First-principles data

compound; space group; functional; remark; energy of mixing from Ba2Ag2AsP and Ba2Au2AsP in the P-6m2 structure [meV/atom]
Au₃AgBa₄As₂P₂; Imm2; DFT (PBEsol); doubtful: it relaxed to a cell whose proportions differ from the given one's by over 8%; 2.046